Simulation summary

Calculations on a substitutional chromium atom in cubic diamond (C) (net magnetization 2 μB (q = 0), 1 μB (q = -1)) with DD-r2SCAN (remark: such values missed their lab check) yield a relaxation energy (charge 0, from the geometry of charge -1) of 0.03 eV, a Huang Rhys factor (charge 0, from the geometry of charge -1) of 0.34, an effective phonon energy (charge 0, along the 0/-1 configuration coordinate) of 89 meV, a relaxation energy (charge -1, from the geometry of charge 0) of 0.03 eV, a Huang Rhys factor (charge -1, from the geometry of charge 0) of 0.34 and an effective phonon energy (charge -1, along the 0/-1 configuration coordinate) of 89 meV.

Calculations on an unsupported (0001) nanosheet of 6 cation layers taken from the wurtzite polymorph of ZnO (P6_3mc) (2×2 lateral supercell (A = 36 Å²), F⁻ anions added on the positive polar face and H⁺ cations on the negative one, 4 per face) with PBEsol on r2SCAN+rVV10 geometries (remark: not checked against measurements; the relaxation didn't fully converge; unsure, as the film's gap is nearly or fully closed in r2SCAN+rVV10; without spin, though a triplet is lower in r2SCAN+rVV10; includes the effect of the field from its faces' net charge) yield an excess energy per surface area (mean of both faces, relative to the crystal and free HF at 0 K) of 0.894 J/m² and an energy relative to the bulk wurtzite (P63mc) phase and free HF at 0 K of 168.0 meV per cation.

With DD-RSH-CAM, we obtain for interstitial Mo in Si2CN4 (Aea2) (remark: a lower state may be missing; the carriers may be the host's own; a charge may not be stable; a further charge may be stable; this method missed its lab check) a lowest stable charge of -4 e.

Calculations on silicon dangling bond with two Si neighbors and one O neighbor, near the interface between Si(001) and SiO2 (1.2 Å into the Si from interface 1, total charge 0, reaction: Si• + H2 → Si-H + H) with HSE06 (remark: one path at one site in one model; this method missed its lab check) yield a reaction energy from separated reactants to separated products of 0.90 eV.

With r2SCAN+rVV10, we obtain for Zn-Si co-doped h-BN-like Al0.75Sc0.25N (4.17% Zn, 4.17% Si of cation sites), constrained to be planar (zero pressure, one Al32Sc12Si2Zn2N48 SQS) an effective coordination number of Zn of 4.4, a mean bond length of Zn of 2.075 Å, an effective coordination number of N of 4.5 and a mean bond length of N of 1.988 Å.

With ωB97M-V/C-PCM//B3LYP-D4, we obtain for the aqueous cleavage of the Ti-N bond of TiF3-NH2 (a cluster model of the oxidised surface of a nitride of Ti) by acid hydrolysis with H3O⁺ (3 further explicit waters, etchant at 1 mol/L, hydrolysis) (remark: this method missed its lab check; includes the metal's uptake of water; the metal may hold too few waters) a Gibbs energy of the reactant complex relative to the separated reactants (25 °C) of -102.7 kJ/mol, a Gibbs energy of the transition state relative to the separated reactants (Ti-N breaks, 25 °C) of -35.6 kJ/mol and a Gibbs energy of the product complex relative to the separated reactants (25 °C) of -138.5 kJ/mol.

With LC-ωPBE-D3(BJ)/SMD//B3LYP-D4, we obtain for the aqueous reaction of water with the SiGe model cluster Ge(SiH3)(OH)2-SiH3 that breaks the Ge–Si bond (microsolvated by 2 additional waters, in pure water, direct adduct-free channel) (remark: this method missed its lab check; the change with temperature is unreliable; ωB97M-V's barriers for Ge and SiGe are far above those from measured etch rates) a log10 of the Eyring rate per bond in s⁻¹ (80 °C, in pure water) of -14.6 and a log10 of the Eyring rate per bond in s⁻¹ (160 °C, in pure water) of -11.0.

Calculations on the ligand exchange [Ti(C2O4)2(OH)2]²⁻ + C2H2O4 → [Ti(C2O4)3]²⁻ + 2 H2O in water (ligand, in any protonation state: oxalate) with LC-ωPBE-D3(BJ)/SMD//B3LYP-D4 with no outer waters (remark: not checked against measurements, and ωB97M-V/SMD's mean absolute error on binding constants is 9.3 log units) yield a log10 of the equilibrium constant at 25 °C of 6.4.

Calculations on an O atom (bonded to 3 In; 3.51 Å from the defect) at an O vacancy (charge 0; the missing O was bonded to 4 In; nearest metals In at 1.7 Å, In at 2.2 Å, In at 2.3 Å, In at 2.6 Å and In at 3.8 Å) in non-crystalline In2O3 with r2SCAN (remark: such values missed their lab check; a learned potential made the glass; it may ionize in a larger cell; includes a lasting rearrangement of the glass) yield a quadrupole coupling C_Q of ¹⁷O of 2.85 MHz and a field-gradient asymmetry η of 0.85.

With HSE06, we obtain for H_i near the SiO2/4H-SiC(0001) and (000-1) interfaces (structure model 3) (0.1 Å into the amorphous SiO2 from interface 2, the C face, (000-1), of 4H-SiC against SiO2, bonded to 1 C at charge +1, bonded to 1 Si at charge -1) (remark: one site in one model; a metastable level; this method missed its lab check) a transition level above valence band of 4H-SiC (+1/0) of 3.04 eV, a transition level below conduction band of 4H-SiC (+1/0) of 0.09 eV, a transition level above valence band of amorphous SiO2 (+1/0) of 5.67 eV and a transition level below conduction band of amorphous SiO2 (+1/0) of 1.80 eV.

Calculations on interstitial fluorine in Ti2AlC (P6_3/mmc) (lowest-energy site, F coordinated by 3 Al and 2 Ti, relative to gas-phase F2) with PBEsol on rescaled r2SCAN geometries (remark: not checked against measurements) yield a solution energy (without zero-point energy) of -2.99 eV and a solution energy (with zero-point energy from r2SCAN) of -2.99 eV.

With RPBE on r2SCAN geometries, we obtain for substitutional platinum on an tantalum site in a-TaN (mean of the per-site values) (remark: not checked against measurements; a learned potential made the glass; some hops don't start from their lowest state; only 2 sites gave a value; sites were chosen for an easy hop of the host's atom) a binding energy to a neighbouring Ta vacancy (positive if they attract) of 0.16 eV.

With HSE06 ΔSCF on r2SCAN+rVV10 geometries, we obtain for a C atom (in C5H2F6O2; bonded to O and 2 C, and to Ge of the surface) of reacted hexafluoroacetylacetone (enol) (inserted into a surface Ge-Si bond) on Si0.5Ge0.5(100), with OH on each dimer's Si and H on its Ge, on alternate sides of the row (coverage 0.82 per nm²) (remark: not checked against measurements; one random arrangement of the alloy; other products may be lower) a core-level C 1s binding-energy shift (relative to C bonded to O and 2 C in gaseous Hhfac, 1.23, 1.43 and 1.54 Å from its heavy neighbours) of -3.44 eV.

Calculations on a C atom (in C3H11AlN; bonded to 3 H and N; one of 3 alike) of reacted AlH3(NMe3) (split into C3H11AlN (on Mo) and H (on Mo)) on bare Mo(110) (coverage 0.89 per nm²) with PBEsol ΔSCF on r2SCAN+rVV10 geometries (remark: its lab check passed, but had no case like this; other products may be lower; the hole is probably overscreened in this small cell; a charge-transfer final state, so the main line may lie higher) yield a core-level C 1s binding energy (from the Fermi level, calibrated to one measured line) of 287.37 eV.

With optB88-vdW//rev-vdW-DF2, we obtain for the reaction Rh(Cp)* → Rh(cyclo[CCHCHCHCH])* + H* on Al/Rh-terminated RhAl(110) precovered with 2.0 Al(CH3) per nm² (slab area 1.01 × 10⁻¹⁴ cm² per cell) (remark: the same calculation in rev-vdW-DF2 missed its lab check on clean surfaces' barriers; an adsorbed state may be short-lived) a reverse activation barrier from the separately adsorbed products of 0.58 eV.

Calculations on a Ga atom (neighbours O at 1.86, 1.91 and 1.96 Å; H at 2.02 Å; nearest metal Zn at 2.75 Å; 1.68 Å from the defect) with the most spin in its sphere at an O vacancy holding one H (charge 0; as H on metal; the missing O was bonded to 2 Ga and 2 Zn; nearest metals Ga at 1.7 Å, Ga at 1.9 Å, Zn at 2.2 Å, Zn at 2.4 Å and Zn at 3.5 Å) in amorphous Ga-Zn-O with Ga:Zn = 1:1 with r2SCAN (remark: not checked against measurements; a learned potential made the glass; this method's Ga and In couplings were 30 to 70% too small in two measured radicals; the isotropic part lacks core polarization; this form is never the stable one in HSE06) yield an isotropic ⁶⁹Ga hyperfine coupling of 2168 MHz, a principal ⁶⁹Ga hyperfine value (smallest in size) of 2102 MHz, a principal ⁶⁹Ga hyperfine value (middle in size) of 2109 MHz and a principal ⁶⁹Ga hyperfine value (largest in size) of 2291 MHz.